Computed values

[DFT (r2SCAN)] HgNa₂SiSeTe₃ in Cm (remark: doubtful): mean high-frequency relative permittivity = 7.079, orientationally averaged refractive index in the long-wavelength limit = 2.661
[SOGGA] Al₄Si₄As₃P in Cm (remark: doubtful): mean high-frequency relative permittivity = 11.15, orientationally averaged refractive index in the long-wavelength limit = 3.339
[DFT (r2SCAN)] LuBa₂AsO₆ in Fm3̄m: mean high-frequency relative permittivity = 4.209, orientationally averaged refractive index in the long-wavelength limit = 2.052, birefringence Δn (ne − no) = 0.000
[DFT (r2SCAN)] AcCsSeS in P2/m: mean high-frequency relative permittivity = 4.275, orientationally averaged refractive index in the long-wavelength limit = 2.068